Calculated properties

a 3-atom Cu cluster on Si(100)-(2×1), with one OH and one H on each dimer, and every OH on the same side of the row, lowest form found, unreacted with the surface by DFT (PBEsol) (remark: the same calculation in r2SCAN+rVV10 missed its lab check; an atom lies within the surface; rests on an intact structure that is metastable against reacting with the surface; the flat form isn't level) -> energy per atom relative to the bulk metal 1.22 eV, binding energy per atom against free atoms (positive if bound) 2.85 eV
cluster of 3 Mo atoms on the clean Ti termination of TiN(111), lowest-energy structure found, unreacted with the surface by DFT (PBEsol) (remark: the same calculation in r2SCAN+rVV10 missed its lab check; includes a change of the slab's own moment; the slab's magnetism may be an artefact) -> energy per atom relative to the bulk metal 1.22 eV, binding energy per atom against free atoms (positive if bound) 5.90 eV
Rh ad-cluster of 5 atoms on a freestanding MoS₂ sheet one layer thick, lacking one in 16 of its top S atoms, lowest-energy structure found, unreacted with the surface by rev-vdW-DF2 (remark: the same calculation in r2SCAN+rVV10 missed its lab check) -> energy per atom relative to the bulk metal 1.68 eV, binding energy per atom against free atoms (positive if bound) 4.43 eV